Q: What does r²SCAN give for an In atom (neighbours O at 2.06, 2.11, 2.17 and 2.18 Å; nearest metal Ga at 3.01 Å; 1.95 Å from the defect) at an O vacancy (charge +1; the missing O was bonded to 3 In; nearest metals In at 1.9 Å, In at 2.0 Å, In at 2.6 Å, Ga at 2.9 Å and In at 3.1 Å) in amorphous InGaZnO4 with a low mass density of 5.53 g cm⁻³ (remark: a learned potential made the glass; this form is never the stable one in HSE06)?
A: The s contribution to the local spin moment in the PAW sphere is 0.047 electrons, the p-electron spin moment of the atom within its PAW sphere is 0.046 electrons and the d contribution to the atomic spin moment inside the PAW sphere is 0.013 electrons.